* amorphous InGaZnO4 with a low mass density of 5.24 g cm⁻³, metal with a share of the trapped electrons at an O vacancy holding one H (charge -1; with two electrons trapped on metals): HSE06 ΔSCF on r²SCAN geometries (remark: not checked against measurements; a learned potential made the glass; some sites may ionize in a larger cell; some sites include a lasting rearrangement of the glass; most sites are probably less stable than at charge +1) 1-standard-deviation spread of the In 3d XPS chemical shift over the 23 sites at which that atom is indium 0.44 eV